DFT results

We ran PBEsol on r2SCAN+rVV10 geometries on (Y, Al) co-substituted perovskite BaTiO$_{3}$ (2 Y on Ba sites and 2 Al on Ti sites per 8 formula units) (one quasirandom supercell, relaxed to zero stress, Cm, pseudocubic axes chosen so that a ≤ b ≤ c) (remark: not checked against measurements) and found that its mean Z*$_{aa}$(Y) is 3.98 e, its average Y Born charge Z* parallel to b is 3.98 e, its mean Z*$_{cc}$(Y) is 3.93 e, its mean Z*$_{aa}$(Ba) is 2.82 e, its average Ba Born charge Z* parallel to b is 2.82 e and its mean Z*$_{cc}$(Ba) is 2.84 e.